At the SevenNet-l3i5 (machine-learned potential) level, monoclinic HfSi<sub>3</sub>O<sub>8</sub> [C2/m, No. 12] (shear strain of +2.25% between the [010] and [100] directions) shows an energy relative to the unstrained structure of 2.367 meV atom⁻¹ and a shearing stress of 3.710 GPa. At the DFT (PBE) level, cubic AsTe [Fm-3m, No. 225] (uniaxial strain ∥ [111]: +1.6%) (remark: without LO-TO splitting) shows an ω<sub>max</sub>(Γ) of 135 1/cm. According to DFT (PBE), trigonal Zn<sub>3</sub>SeTe<sub>2</sub> [P-3m1, No. 164] has a D(E) averaged from about 0.2 eV below to about 0.2 eV above E<sub>F</sub> of 0.412 states/eV per atom. According to DFT (PBEsol), orthorhombic dipotassium chromate [Cmcm, No. 63] (using the Ag<sub>2</sub>CrO<sub>4</sub> cell parameters) has a frequency of the lowest Γ-point optical mode (negative values denote imaginary frequencies) of -176.4 1/cm. At the DFT (PBE) level, rhombohedral Cr<sub>2</sub>AlNbTe<sub>6</sub> [R3, No. 146] shows a D(E) averaged from about 0.2 eV below to about 0.2 eV above E<sub>F</sub> of 0.424 states/eV per atom, a spin polarization near E<sub>F</sub> of -29.91 % and a maximum site-projected spin moment of 2.722 μ_B. At the DFT (r2SCAN) level, tetragonal LaLuAl<sub>2</sub>O<sub>6</sub> [I-42m, No. 121] shows a ΔH<sub>f</sub> of -3.56 eV/atom. At the SCAN level, pyrite-type PdS2 [Pa-3] (remark: doubtful: it includes the strain energy of another functional's geometry) shows a relative energy E<sub>rel</sub> (reference: Pbca structure) of 80.08 meV atom⁻¹. According to MACE-MPA-0 (machine-learned potential), NiGeS2 [P-3m1] has a volume of 17.0 Å³/atom. According to HSE06@PBE, rhombohedral carbon dioxide [R32, No. 155] has a calculated band gap of 8.18 eV. According to DFT (r2SCAN), GaAl5Sb6 [Cm] has a cell length a of 19.01 Å, a b-axis length of 4.371 Å, a unit cell dimension c of 8.742 Å, a crystal density of 4.394 g/cm3, an avg. NN distance r<sub>NN</sub> of 2.671 Å and a conventional unit-cell parameter β of 103.3 degrees. At the DFT (PBEsol) level, CaCH2O3Cl [C2/m] (-1.5% biaxial strain in the (001) plane, other dimensions held) shows an energy relative to the unstrained structure of 3.489 meV atom⁻¹ and an average in-plane stress (tensile positive) of -2.866 GPa. At the DFT (r2SCAN) level, monoclinic HfGeN<sub>2</sub> [C2/m, No. 12] shows a mean Ge-site bond distance (CN = 6) of 2.514 Å.